Relaxed structures from a DFT study of these cases:
- bis(ethylcyclopentadienyl)ruthenium adsorbed on a full inhibitor layer of ethanol (bound by EtOH + OH* → C2H5O* + H2O; 3.4 per nm²) on amorphous MoO3 with 4.1 OH per nm² (a model of molybdenum's native oxide)
- the reaction Ru(EtCp)2 → C14H17Ru* + H* (by C-H scission; Ru(EtCp)2 = bis(ethylcyclopentadienyl)ruthenium) at a full inhibitor layer of ethanol (bound by EtOH + OH* → C2H5O* + H2O; 3.4 per nm²) on amorphous MoO3 with 4.1 OH per nm² (a model of molybdenum's native oxide)
- the reaction O-H* + Ru(EtCp)2 → O-Ru(EtCp)* + EtCpH (Ru(EtCp)2 = bis(ethylcyclopentadienyl)ruthenium) at a full inhibitor layer of ethanol (bound by EtOH + OH* → C2H5O* + H2O; 3.4 per nm²) on amorphous MoO3 with 4.1 OH per nm² (a model of molybdenum's native oxide)
- the reaction [C2H5O]* + Ru(EtCp)2 → EtCp* + [C2H5O]Ru(EtCp) (Ru(EtCp)2 = bis(ethylcyclopentadienyl)ruthenium) at a full inhibitor layer of ethanol (bound by EtOH + OH* → C2H5O* + H2O; 3.4 per nm²) on amorphous MoO3 with 4.1 OH per nm² (a model of molybdenum's native oxide)
- bis(ethylcyclopentadienyl)ruthenium adsorbed on a full inhibitor layer of ethanol (bound by EtOH + OH* → C2H5O* + H2O; 3.4 per nm²), less one molecule per cell, on amorphous MoO3 with 4.1 OH per nm² (a model of molybdenum's native oxide)
- the reaction Ru(EtCp)2 → C14H17Ru* + H* (by C-H scission; Ru(EtCp)2 = bis(ethylcyclopentadienyl)ruthenium) at a full inhibitor layer of ethanol (bound by EtOH + OH* → C2H5O* + H2O; 3.4 per nm²), less one molecule per cell, on amorphous MoO3 with 4.1 OH per nm² (a model of molybdenum's native oxide)
- the reaction O-H* + Ru(EtCp)2 → O-Ru(EtCp)* + EtCpH (Ru(EtCp)2 = bis(ethylcyclopentadienyl)ruthenium) at a full inhibitor layer of ethanol (bound by EtOH + OH* → C2H5O* + H2O; 3.4 per nm²), less one molecule per cell, on amorphous MoO3 with 4.1 OH per nm² (a model of molybdenum's native oxide)
- the reaction [C2H5O]* + Ru(EtCp)2 → EtCp* + [C2H5O]Ru(EtCp) (Ru(EtCp)2 = bis(ethylcyclopentadienyl)ruthenium) at a full inhibitor layer of ethanol (bound by EtOH + OH* → C2H5O* + H2O; 3.4 per nm²), less one molecule per cell, on amorphous MoO3 with 4.1 OH per nm² (a model of molybdenum's native oxide)

They can include metastable forms and reference structures, such as a clean host or a free molecule. Learned potentials proposed many of the starting structures, and made any amorphous part.

A slab (C10H26Mo24O75), relaxed in r2SCAN+rVV10 with the first 43 atoms held:
135
Lattice="13 0 0 -6.5 11.2583 0 0 0 27.5" pbc="T T F"
O -2.151 4.494 6
O -0.95 9.185 7.229
O 8.567 1.091 7.396
Mo -2.117 4.834 7.626
O -1.539 6.527 7.747
O 6.435 5.624 7.984
O 9.152 5.327 8.115
O -0.499 4.087 8.322
O 10.257 3.019 8.43
O 5.813 8.746 8.506
O 2.169 2.164 8.592
O 3.189 4.625 8.637
Mo -1.074 8.255 8.609
O 0.763 7.199 8.722
Mo 8.963 1.84 8.828
O 2.924 8.847 8.979
O 7.749 3.328 9.081
Mo 7.602 5.463 9.164
O -2.623 8.65 9.317
O 4.824 2.537 9.488
Mo 2.947 3.269 9.6
O 0.022 9.267 9.84
O 9.829 0.616 9.915
O -0.38 1.605 9.937
O 7.693 7.056 9.885
Mo 1.635 8.255 9.87
Mo -0.291 3.282 9.985
O -5.095 9.765 10.029
O 7.378 1.193 10.089
Mo 6.277 8.704 10.109
O -2.503 11.09 10.23
Mo 6.331 2.698 10.397
O 1.331 3.843 10.587
O 6.424 4.612 10.554
O -1.199 6.78 10.633
O 5.244 7.024 10.683
O 5.21 9.742 10.907
Mo -3.538 9.984 10.949
O 9.081 5.018 10.977
O -1.529 3.874 11.064
O 2.178 7.141 11.236
O 3.85 4.557 11.278
O 2.118 9.838 11.312
O 3.003 2.042 11.452
Mo 8.959 0.249 11.625
O 9.081 2.529 11.763
Mo 4.912 5.767 11.908
O 5.935 2.465 12.043
O -2.709 8.591 11.975
Mo 9.773 4.078 12.246
Mo -1.464 7.258 12.258
O -4.102 10.902 12.346
O 7.025 8.28 12.453
O 10.237 0.233 12.7
O 0.185 7.806 12.677
O 7.465 0.566 12.781
O -2.047 5.722 12.935
O 6.163 5.179 13.007
Mo 2.79 1.659 13.132
O 3.922 6.683 13.133
O 0.884 2.003 13.157
Mo 2.038 7.218 13.232
O 4.574 0.664 13.5
O 11.085 3.026 13.515
O 8.711 4.546 13.676
O 3.402 3.057 13.876
Mo 6.259 1.18 14.029
O 1.463 5.924 14.168
Mo 7.053 8.331 14.182
O 2.271 8.576 14.207
Mo -0.573 2.149 14.312
O -1.718 7.994 14.389
O 6.958 2.822 14.488
O -4.532 9.174 14.686
Mo 7.199 4.707 14.848
H -2.166 10.631 14.806
O 11.919 0.58 14.917
O 7.233 6.642 14.879
O 5.634 9.173 14.883
O 2.287 0.74 14.956
O 6.685 0.08 15.216
O 5.396 4.693 15.508
O -0.133 3.056 15.667
O -2.348 10.286 15.705
O 4.899 1.917 15.811
H -2.728 4.755 15.78
H -1.227 5.672 15.844
Mo -2.124 8.291 16.045
H 1.397 9.545 16.104
O 3.266 10.349 16.155
O 7.977 4.528 16.321
Mo 4.371 3.456 16.42
O 2.562 3.818 16.411
C -2.163 5.472 16.377
O -2.973 6.676 16.434
Mo -4.175 10.954 16.398
Mo 5.056 10.335 16.474
H 1.006 5.078 16.664
O -5.894 10.582 16.677
C 2.168 9.727 16.844
O -0.686 8.196 16.919
C 1.92 4.836 17.208
H 2.553 5.731 17.212
H 2.536 8.769 17.23
O -3.627 9.11 17.251
H 7.883 0.344 17.546
O 5.09 9.019 17.523
O 11.492 0.494 17.665
O 2.731 0.727 17.669
H -1.314 4.059 17.714
C -1.911 4.97 17.774
H 8.315 7.432 17.803
H 0.234 1.528 17.911
C 1.684 10.636 17.948
O 4.855 3.572 18.03
C -4.41 8.397 18.236
H 10.146 4.751 18.276
H -1.354 5.708 18.355
H 7.679 8.97 18.404
H 0.81 10.172 18.409
C -0.623 1.209 18.509
H 0.987 3.476 18.58
C 1.647 4.343 18.607
H 2.451 10.785 18.709
H -1.167 2.102 18.83
H 2.571 4.067 19.115
H 1.159 5.135 19.179
H -2.702 7.654 19.314
H -6.133 10.762 19.379
C -3.609 8.229 19.504
C -0.191 0.383 19.699
H -3.329 9.199 19.918
H -4.205 7.692 20.244
H 11.948 0.06 20.285
H 0.46 0.985 20.336

A slab (C15H30Mo24O74), relaxed in r2SCAN+rVV10 with the first 43 atoms held:
143
Lattice="13 0 0 -6.5 11.2583 0 0 0 30" pbc="T T F"
O -2.151 4.494 6
O -0.95 9.185 7.229
O 8.567 1.091 7.396
Mo -2.117 4.834 7.626
O -1.539 6.527 7.747
O 6.435 5.624 7.984
O 9.152 5.327 8.115
O -0.499 4.087 8.322
O 10.257 3.019 8.43
O 5.813 8.746 8.506
O 2.169 2.164 8.592
O 3.189 4.625 8.637
Mo -1.074 8.255 8.609
O 0.763 7.199 8.722
Mo 8.963 1.84 8.828
O 2.924 8.847 8.979
O 7.749 3.328 9.081
Mo 7.602 5.463 9.164
O -2.623 8.65 9.317
O 4.824 2.537 9.488
Mo 2.947 3.269 9.6
O 0.022 9.267 9.84
O 9.829 0.616 9.915
O -0.38 1.605 9.937
O 7.693 7.056 9.885
Mo 1.635 8.255 9.87
Mo -0.291 3.282 9.985
O -5.095 9.765 10.029
O 7.378 1.193 10.089
Mo 6.277 8.704 10.109
O -2.503 11.09 10.23
Mo 6.331 2.698 10.397
O 1.331 3.843 10.587
O 6.424 4.612 10.554
O -1.199 6.78 10.633
O 5.244 7.024 10.683
O 5.21 9.742 10.908
Mo -3.538 9.984 10.949
O 9.081 5.018 10.977
O -1.529 3.874 11.064
O 2.178 7.141 11.236
O 3.85 4.557 11.278
O 2.118 9.838 11.312
O 3.001 2.048 11.458
Mo 9.037 0.245 11.63
O 9.081 2.462 11.707
Mo 4.89 5.78 11.89
O -2.732 8.57 11.964
O 5.958 2.445 12.051
Mo 9.669 4.051 12.296
Mo -1.505 7.228 12.259
O -4.076 10.893 12.36
O 7.093 8.312 12.457
O 10.325 0.183 12.69
O 0.158 7.761 12.722
O 7.545 0.533 12.84
O -2.11 5.719 12.943
O 6.18 5.194 13.021
Mo 2.727 1.688 13.141
O 0.821 1.921 13.127
O 3.927 6.681 13.099
Mo 1.998 7.257 13.23
O 11.052 3.008 13.534
O 4.582 0.743 13.568
O 8.601 4.399 13.644
Mo 6.283 1.241 13.938
O 3.291 3.094 13.874
O 1.555 5.979 14.247
Mo 7.153 8.384 14.186
O 2.319 8.634 14.151
Mo -0.592 2.179 14.334
O -1.79 8.005 14.382
O 6.466 2.942 14.539
O -4.421 9.188 14.721
H -2.153 10.714 14.825
Mo 6.737 4.846 14.868
O 7.311 6.688 14.87
O 5.746 9.264 14.862
O 2.314 0.78 14.978
O 11.897 0.699 15.154
O 6.605 0.386 15.357
O -0.013 3.22 15.53
O 5.215 5.111 15.503
H -1.464 5.564 15.629
O -2.299 10.373 15.732
Mo -2.145 8.347 16.041
H 1.414 9.639 16.096
O 3.372 10.157 16.211
H 10.136 4.711 16.295
O 7.653 4.416 16.412
C -2.147 5.514 16.483
O -2.942 6.735 16.529
H 2.748 7.541 16.528
Mo -4.113 11.035 16.452
H 5.099 2.759 16.62
Mo 5.156 10.248 16.558
H 3.006 4.057 16.706
O -5.824 10.636 16.709
O -0.666 8.294 16.841
C 2.208 9.598 16.838
C 2.432 8.194 17.342
O -3.55 9.216 17.328
O 5.329 8.874 17.509
H -0.135 1.776 17.584
C 5.457 2.789 17.638
H 2.099 5.235 17.638
O 2.792 0.837 17.696
H 6.856 1.062 17.695
H 11.16 2.269 17.661
H -0.761 4.437 17.676
C 2.806 4.408 17.72
H 1.48 7.824 17.722
H 1.958 10.286 17.656
C -1.399 5.316 17.777
H 4.545 5.674 17.834
H 7.706 8.18 17.757
O 11.511 0.272 17.881
H -0.752 6.17 17.986
C 11.916 1.613 18.105
H 3.169 8.15 18.143
C 6.374 1.877 18.214
H 2.332 3.593 18.27
Mo 7.551 4.042 18.31
C -4.388 8.502 18.277
C 4.088 4.869 18.418
C 5.063 3.747 18.609
H -2.088 5.165 18.608
H -3.838 7.611 18.572
O 9.083 3.381 18.66
O 7.535 5.587 19.028
H -5.329 10.22 19.201
H 3.86 5.296 19.398
C 6.596 2.283 19.545
C -4.715 9.361 19.472
C -0.951 1.865 19.588
H -0.66 2.903 19.752
C 5.789 3.443 19.786
H -0.189 1.216 20.022
H -3.805 9.717 19.958
H 11.099 1.694 20.093
H 7.724 8.753 20.184
H 7.264 1.817 20.253
H 5.745 4.003 20.708

A molecule (C9H14ORu), relaxed in r2SCAN+rVV10:
25
C9H14ORu
C 0.153 2.882 -0.949
C 0.947 2.375 -2.133
O 1.147 0.984 -2.055
H 0.68 2.658 -0.02
H -0.823 2.395 -0.913
H 0.003 3.962 -1.016
H 0.425 2.596 -3.072
H 1.928 2.864 -2.179
Ru 0.987 -0.583 -1.085
C 1.137 -0.987 0.962
C -0.244 -0.999 0.549
C -1.343 -0.15 1.091
C -2.023 -0.807 2.296
C -0.378 -2.062 -0.412
C 0.889 -2.69 -0.581
C 1.827 -2.025 0.256
H 1.573 -0.304 1.677
H -0.938 0.825 1.376
H -2.078 0.033 0.302
H -1.306 -0.977 3.1
H -2.45 -1.772 2.021
H -2.825 -0.176 2.682
H -1.287 -2.317 -0.938
H 1.115 -3.483 -1.277
H 2.883 -2.24 0.317

A slab (C22H40Mo24O75Ru), relaxed in r2SCAN+rVV10 with the first 43 atoms held:
162
Lattice="13 0 0 -6.5 11.2583 0 0 0 30" pbc="T T F"
O -2.151 4.494 6
O -0.95 9.185 7.229
O 8.567 1.091 7.396
Mo -2.117 4.834 7.626
O -1.539 6.527 7.747
O 6.435 5.624 7.984
O 9.152 5.327 8.115
O -0.499 4.087 8.322
O 10.257 3.019 8.43
O 5.813 8.746 8.506
O 2.169 2.164 8.592
O 3.189 4.625 8.637
Mo -1.074 8.255 8.609
O 0.763 7.199 8.722
Mo 8.963 1.84 8.828
O 2.924 8.847 8.979
O 7.749 3.328 9.081
Mo 7.602 5.463 9.164
O -2.623 8.65 9.317
O 4.824 2.537 9.488
Mo 2.947 3.269 9.6
O 0.022 9.267 9.84
O 9.829 0.616 9.915
O -0.38 1.605 9.937
O 7.693 7.056 9.885
Mo 1.635 8.255 9.87
Mo -0.291 3.282 9.985
O -5.095 9.765 10.029
O 7.378 1.193 10.089
Mo 6.277 8.704 10.109
O -2.503 11.09 10.23
Mo 6.331 2.698 10.397
O 1.331 3.843 10.587
O 6.424 4.612 10.554
O -1.199 6.78 10.633
O 5.244 7.024 10.683
O 5.21 9.742 10.908
Mo -3.538 9.984 10.949
O 9.081 5.018 10.977
O -1.529 3.874 11.064
O 2.178 7.141 11.236
O 3.85 4.557 11.278
O 2.118 9.838 11.312
O 3.034 2.06 11.473
Mo 9.026 0.25 11.625
O 9.078 2.461 11.719
Mo 4.896 5.768 11.884
O -2.734 8.57 11.942
O 5.969 2.432 12.052
Mo 9.666 4.05 12.294
Mo -1.505 7.245 12.256
O 7.204 8.226 12.334
O -4.075 10.902 12.357
O 10.33 0.199 12.664
O 0.187 7.731 12.725
O 7.553 0.517 12.859
O -2.138 5.764 12.949
O 0.862 2.035 13.092
O 6.118 5.122 13.06
O 3.905 6.666 13.09
Mo 2.76 1.696 13.154
Mo 1.941 7.042 13.211
O 11.083 3.108 13.531
O 4.572 0.737 13.636
O 8.59 4.409 13.629
O 1.456 5.55 13.819
O 3.342 3.083 13.904
Mo 6.301 1.188 13.996
Mo 7.146 8.358 14.063
Mo -0.538 2.282 14.299
O -1.767 8.134 14.308
O 2.168 8.142 14.512
O 5.716 9.299 14.523
O 6.564 2.869 14.605
O -4.426 9.132 14.691
O 7.149 6.704 14.833
Mo 6.735 4.804 14.876
O 2.196 0.762 14.965
O 11.933 0.759 14.996
H 2.821 9.459 15.038
H -2.207 10.809 14.954
O 6.602 0.27 15.375
O 3.316 10.271 15.362
O -0.003 3.25 15.577
H -1.392 5.743 15.552
O 5.284 4.93 15.693
H 10.178 4.746 15.815
O -2.422 10.411 15.826
Mo -2.292 8.367 15.944
C -2.228 5.559 16.234
O -3.112 6.719 16.248
Mo 4.941 10.276 16.196
O 7.897 4.526 16.356
Mo -4.338 10.947 16.395
O -6.06 10.517 16.537
H 3.207 7.187 16.618
H 4.612 2.236 16.811
O -0.89 8.222 16.858
O 4.953 8.829 17.046
H 10.951 2.212 17.112
H 0.73 6.332 17.11
O -3.764 9.135 17.275
H 7.537 7.95 17.42
O 11.07 0.208 17.53
H -0.985 4.479 17.576
C -1.741 5.264 17.63
C 2.837 6.857 17.574
H 2.112 10.696 17.574
O 2.416 0.702 17.716
C 1.524 6.384 17.837
C 4.85 2.309 17.878
C 11.053 1.553 17.98
O 6.249 2.623 17.969
H 0.191 1.842 18.13
Mo 7.369 4.069 18.11
H 4.098 4.318 18.074
H -1.272 6.149 18.061
C -4.665 8.322 18.071
H 4.739 1.319 18.324
H -2.552 4.937 18.279
H -0.325 9.937 18.319
H -4.082 7.464 18.412
H 2.948 3.045 18.494
C 1.853 10.313 18.548
H 10.158 1.654 18.599
C 3.994 3.346 18.556
C -0.692 1.857 18.769
C 3.577 6.799 18.793
O 6.643 5.412 18.854
H 4.61 7.082 18.91
H 7.127 9.903 18.926
O 8.724 3.604 19.022
C 0.545 9.922 18.954
Ru 1.917 8.178 19.083
H -0.785 2.847 19.216
C 1.439 6.044 19.22
C -5.228 9.085 19.245
H -0.562 1.13 19.571
H 4.27 3.444 19.608
H -2.074 8.985 19.59
H 0.575 5.644 19.732
C 2.732 10.108 19.656
H 3.793 10.303 19.667
C 2.718 6.291 19.822
H 7.174 8.392 19.842
H -1.286 7.436 19.87
H -4.432 9.486 19.872
C 0.595 9.454 20.304
C -1.67 8.33 20.365
C 1.955 9.58 20.736
H -2.492 8.039 21.021
H 5.237 6.318 21.09
C -0.56 9.018 21.148
C 3.099 5.991 21.238
H 3.21 4.904 21.342
H 4.32 7.752 21.557
C 4.389 6.669 21.681
H 2.322 9.316 21.717
H -0.968 9.9 21.659
H 2.271 6.272 21.898
H -0.191 8.356 21.936
H 4.6 6.457 22.73

A slab (C22H40Mo24O75Ru), relaxed in r2SCAN+rVV10 with the first 43 atoms held:
162
Lattice="13 0 0 -6.5 11.2583 0 0 0 30" pbc="T T F"
O -2.151 4.494 6
O -0.95 9.185 7.229
O 8.567 1.091 7.396
Mo -2.117 4.834 7.626
O -1.539 6.527 7.747
O 6.435 5.624 7.984
O 9.152 5.327 8.115
O -0.499 4.087 8.322
O 10.257 3.019 8.43
O 5.813 8.746 8.506
O 2.169 2.164 8.592
O 3.189 4.625 8.637
Mo -1.074 8.255 8.609
O 0.763 7.199 8.722
Mo 8.963 1.84 8.828
O 2.924 8.847 8.979
O 7.749 3.328 9.081
Mo 7.602 5.463 9.164
O -2.623 8.65 9.317
O 4.824 2.537 9.488
Mo 2.947 3.269 9.6
O 0.022 9.267 9.84
O 9.829 0.616 9.915
O -0.38 1.605 9.937
O 7.693 7.056 9.885
Mo 1.635 8.255 9.87
Mo -0.291 3.282 9.985
O -5.095 9.765 10.029
O 7.378 1.193 10.089
Mo 6.277 8.704 10.109
O -2.503 11.09 10.23
Mo 6.331 2.698 10.397
O 1.331 3.843 10.587
O 6.424 4.612 10.554
O -1.199 6.78 10.633
O 5.244 7.024 10.683
O 5.21 9.742 10.908
Mo -3.538 9.984 10.949
O 9.081 5.018 10.977
O -1.529 3.874 11.064
O 2.178 7.141 11.236
O 3.85 4.557 11.278
O 2.118 9.838 11.312
O 3.005 2.064 11.467
Mo 9.029 0.252 11.628
O 9.086 2.452 11.71
Mo 4.886 5.776 11.887
O -2.714 8.577 11.962
O 5.993 2.453 12.058
Mo 9.663 4.047 12.293
Mo -1.506 7.232 12.261
O 7.253 8.24 12.338
O -4.095 10.895 12.348
O 10.332 0.189 12.669
O 0.183 7.755 12.715
O 7.569 0.529 12.895
O -2.134 5.731 12.93
O 6.132 5.138 13.035
Mo 2.754 1.688 13.148
O 3.899 6.671 13.095
O 0.849 1.965 13.151
Mo 1.937 7.082 13.215
O 4.585 0.784 13.472
O 11.07 3.073 13.536
O 8.581 4.383 13.631
O 3.301 3.088 13.904
O 1.451 5.607 13.865
Mo 6.252 1.201 13.953
Mo 7.239 8.353 14.068
Mo -0.554 2.271 14.334
O -1.757 7.967 14.354
O 2.192 8.209 14.486
O 6.495 2.871 14.599
O 5.833 9.312 14.563
O -4.313 9.1 14.692
O 7.218 6.689 14.816
Mo 6.712 4.81 14.862
O 2.363 0.698 14.982
O 11.947 0.769 15.096
H 2.93 9.448 15.104
O 6.418 0.245 15.365
O 3.442 10.228 15.472
O -0.01 3.287 15.572
O 5.231 5.032 15.6
H -1.453 5.54 15.653
H -1.471 10.743 15.725
H 10.081 4.586 15.88
Mo -2.283 8.194 15.992
O -2.267 10.228 16.011
C -2.317 5.39 16.308
O -3.165 6.571 16.284
Mo 5.083 10.229 16.277
O 7.777 4.463 16.396
Mo -4.175 10.884 16.403
H 3.315 7.138 16.621
O -5.924 10.53 16.563
O -0.894 7.954 16.908
H 0.824 6.212 16.952
O 5.107 8.754 17.079
H 11.364 2.1 17.196
H 3.789 2.743 17.28
O -3.768 8.992 17.281
H 7.406 7.998 17.371
C 2.874 6.838 17.557
H 2.349 10.758 17.569
O 11.229 0.111 17.667
O 2.626 0.639 17.715
H -1.126 4.316 17.709
C -1.887 5.098 17.725
C 1.558 6.328 17.734
H 4.199 4.389 17.8
H -0.211 10.048 17.76
O 5.683 2.942 18.001
C -4.743 8.224 18.02
C 11.298 1.467 18.084
C 4.29 3.33 18.052
Mo 7.192 3.993 18.129
H -1.439 5.986 18.176
H -2.724 4.767 18.341
H 8.733 7.278 18.28
C 1.881 10.35 18.448
H 0.424 1.478 18.479
H 10.353 1.68 18.593
C 0.515 9.981 18.553
C 3.514 6.851 18.834
O 8.419 3.126 18.92
Ru 1.797 8.19 18.938
C -0.515 1.671 19
O 6.843 5.403 19.01
H 4.525 7.178 19.02
H -5.707 9.884 19.025
C 1.371 6.047 19.119
C 7.818 8.958 19.264
H -0.509 2.704 19.354
C 3.741 3.035 19.424
H 2.682 3.299 19.449
H -1.678 8.706 19.53
H 0.481 5.636 19.572
H 3.842 1.976 19.659
C 2.496 10.093 19.711
C 2.586 6.363 19.813
H 7.139 8.311 19.824
H -0.581 1.013 19.868
H -4.325 9.194 19.897
C 0.259 9.475 19.864
H 3.533 10.268 19.955
H 4.265 3.628 20.177
C -1.084 9.064 20.378
C 1.496 9.559 20.587
H -1.598 9.961 20.747
H -0.555 7.107 21.124
C 2.84 6.156 21.275
H 4.981 6.508 21.299
H 2.945 5.081 21.463
C -1.05 8.013 21.478
H 4.01 7.952 21.595
H 1.648 9.265 21.615
H 1.954 6.472 21.836
C 4.078 6.879 21.789
H -2.06 7.751 21.797
H -0.508 8.37 22.356
H 4.197 6.733 22.863

A slab (C22H40Mo24O75Ru), relaxed in r2SCAN+rVV10 with the first 43 atoms held:
162
Lattice="13 0 0 -6.5 11.2583 0 0 0 30" pbc="T T F"
O -2.151 4.494 6
O -0.95 9.185 7.229
O 8.567 1.091 7.396
Mo -2.117 4.834 7.626
O -1.539 6.527 7.747
O 6.435 5.624 7.984
O 9.152 5.327 8.115
O -0.499 4.087 8.322
O 10.257 3.019 8.43
O 5.813 8.746 8.506
O 2.169 2.164 8.592
O 3.189 4.625 8.637
Mo -1.074 8.255 8.609
O 0.763 7.199 8.722
Mo 8.963 1.84 8.828
O 2.924 8.847 8.979
O 7.749 3.328 9.081
Mo 7.602 5.463 9.164
O -2.623 8.65 9.317
O 4.824 2.537 9.488
Mo 2.947 3.269 9.6
O 0.022 9.267 9.84
O 9.829 0.616 9.915
O -0.38 1.605 9.937
O 7.693 7.056 9.885
Mo 1.635 8.255 9.87
Mo -0.291 3.282 9.985
O -5.095 9.765 10.029
O 7.378 1.193 10.089
Mo 6.277 8.704 10.109
O -2.503 11.09 10.23
Mo 6.331 2.698 10.397
O 1.331 3.843 10.587
O 6.424 4.612 10.554
O -1.199 6.78 10.633
O 5.244 7.024 10.683
O 5.21 9.742 10.908
Mo -3.538 9.984 10.949
O 9.081 5.018 10.977
O -1.529 3.874 11.064
O 2.178 7.141 11.236
O 3.85 4.557 11.278
O 2.118 9.838 11.312
O 3.038 2.059 11.471
Mo 9.028 0.25 11.626
O 9.073 2.458 11.711
Mo 4.894 5.77 11.886
O -2.741 8.565 11.94
O 5.966 2.43 12.051
Mo 9.664 4.046 12.292
Mo -1.507 7.242 12.256
O 7.182 8.235 12.355
O -4.074 10.901 12.359
O 10.327 0.197 12.671
O 0.183 7.739 12.725
O 7.551 0.516 12.855
O -2.134 5.758 12.949
Mo 2.757 1.692 13.148
O 0.863 2.025 13.082
O 6.115 5.124 13.065
O 3.908 6.676 13.088
Mo 1.948 7.079 13.215
O 11.071 3.091 13.519
O 4.568 0.731 13.634
O 8.586 4.405 13.622
O 3.337 3.078 13.905
O 1.472 5.604 13.87
Mo 6.298 1.184 13.991
Mo 7.139 8.356 14.084
Mo -0.536 2.288 14.29
O -1.779 8.123 14.306
O 2.19 8.214 14.481
O 6.554 2.865 14.601
O 5.71 9.292 14.579
O -4.43 9.133 14.697
O 7.159 6.7 14.843
Mo 6.737 4.798 14.876
H -2.207 10.808 14.945
O 2.194 0.762 14.976
O 11.964 0.775 15.024
H 2.826 9.528 15.076
O 6.601 0.264 15.367
O 3.325 10.32 15.434
O 0.004 3.294 15.537
H -1.364 5.71 15.613
O 5.293 4.93 15.705
O -2.417 10.41 15.819
H 10.202 4.73 15.916
Mo -2.271 8.364 15.95
Mo 4.962 10.276 16.245
O 7.921 4.499 16.329
C -2.197 5.552 16.306
O -3.075 6.716 16.288
Mo -4.322 10.95 16.404
H 3.287 7.138 16.65
O -6.039 10.494 16.564
H 4.645 2.197 16.76
O -0.848 8.233 16.833
H 0.807 6.247 17.06
O 4.916 8.841 17.113
O -3.733 9.136 17.283
H -0.41 1.739 17.479
H 10.89 2.256 17.497
H 7.539 8.004 17.485
O 11.197 0.243 17.584
C 2.899 6.777 17.587
H 2.147 10.589 17.626
O 2.428 0.706 17.725
H -0.982 4.486 17.689
C -1.706 5.303 17.709
C 4.931 2.207 17.818
C 1.584 6.288 17.807
C 11.611 1.56 17.936
O 6.342 2.472 17.86
Mo 7.502 3.879 18.061
H -1.202 6.19 18.097
C -4.623 8.341 18.105
H 4.805 1.2 18.218
H 4.267 4.229 18.156
H -2.523 5.033 18.378
H -4.058 7.461 18.414
H -0.296 9.849 18.383
H 3.081 2.979 18.538
C 4.14 3.234 18.583
C 1.889 10.193 18.596
O 8.91 3.309 18.822
C 3.608 6.695 18.824
O 6.855 5.157 18.972
H 4.636 6.982 18.983
C 0.581 9.814 19.009
H -5.743 9.954 19.018
Ru 1.939 8.052 19.111
C 1.47 5.905 19.177
C -5.108 9.116 19.306
C 11.659 1.7 19.438
H 4.452 3.258 19.629
H 0.595 5.483 19.648
H -1.909 8.545 19.572
H -1.046 2.72 19.69
C 2.774 9.967 19.694
H 3.837 10.151 19.696
C 2.73 6.148 19.817
H 12.39 1.012 19.866
H 10.678 1.515 19.873
H 7.305 8.442 19.934
H -4.268 9.494 19.891
H -1.113 7.117 20.223
C 0.634 9.338 20.356
C -1.559 8.075 20.494
C 2 9.441 20.777
H -2.427 7.888 21.128
H 3.609 4.845 21.233
C 3.105 5.819 21.228
C -0.534 8.95 21.206
H 3.853 6.542 21.569
H -1.021 9.87 21.554
H 2.374 9.169 21.754
H 1.217 4.999 21.922
H -0.171 8.443 22.104
C 1.928 5.783 22.192
H 1.393 6.734 22.182
H 2.263 5.586 23.211
